Computed values

Task: estimate the DFT (r2SCAN) result for niobium iridium silicide (NbIrSi) [No. 62] (on the lattice of ZrIrSi).
Answer: θ_D from the mean sound velocity 396.6 K